Calculated properties

HSE06 predicts that Al₂As₃In₄P₃ (P3m1) has a calculated largest gap near E_F of 1.404 eV and a calculated HOMO-LUMO gap of 1.404 eV.
GGA-PBEsol gives C replacing B (C_B) in BPd₂ (Pnnm) (1 out of 8) a substitution energy of 1.9 eV.
r²SCAN gives the AlCa₂Sr (110) surface (P4mm) (d_slab = 8.2 Å) a workfunction of 2.9 eV.
r²SCAN gives AgNiTe₂ (R-3m) a D(E) averaged from about 0.4 eV below to about 0.4 eV above E_F of 0.534 states/eV per atom.